First-principles data

Calculations on monoclinic Mo2ReSSe5 in Cm, No. 8 (under biaxial strain of -0.8% in the (001) plane) with HSE06+D3(BJ) yield a calculated band gap of 0.00 eV. With GW (G0W0@HSE06), we obtain for rhombohedral Sc6AlN7 in R-3, No. 148 a calculated band gap of 1.36 eV. With RS-DDH, we obtain for Mg2Zn3S5 in Imm2 a calculated band gap of 4.15 eV. With LDA (VWN), we obtain for IrSi2 in Pnnm a calculated band gap of 0.00 eV. Calculations on monoclinic ordered Ba0.875Sr0.125Si2 in Pm, No. 6 with DFT-HSE06 yield a calculated band gap of 1.33 eV. Calculations on orthorhombic ordered Ga0.5Al0.5N in Pmc21, No. 26 (under biaxial strain of -3% in the (001) plane) with DD-RSH-CAM yield a calculated band gap of 5.18 eV. Calculations on monoclinic ordered PbZnS1.5Te0.5 in Pm, No. 6 with r²SCAN+rVV10 yield a calculated band gap of 1.79 eV. Calculations on cubic BaCaAuAs in F-43m, No. 216 with DFT-HSE06 yield a calculated band gap of 0.78 eV. Calculations on tetragonal Ba3Ti2Se6 in I4/mmm, No. 139 (cell parameters taken from Ba3Ti2S6) with DFT-HSE06 yield a calculated band gap of 0.00 eV. With HSEsol, we obtain for cubic Ba2Sb in Fm-3m, No. 225 a calculated band gap of 0.00 eV. With WC, we obtain for tetragonal MgNi2Si2 in I4/mmm, No. 139 a calculated band gap of 0.00 eV. Calculations on tetragonal KLiZnSe2 in I-4m2, No. 119 with evGW0@r²SCAN yield a calculated band gap of 3.55 eV.